DFT results

Formula & Case & Functional & Remark & Overall reaction energy per removed atom [eV] \\
\hline
LiF(100) & reaction Li* + F* + Ga(NMe2)3(g) → Li vacancy + Li(NMe2)(g) + GaF(NMe2)2(g) at a top Li atom (originally bonded to 5 F), 1.18 nm² cell & RPBE//r2SCAN+rVV10 & r2SCAN+rVV10 missed its lab check on which materials etch & 4.02 \\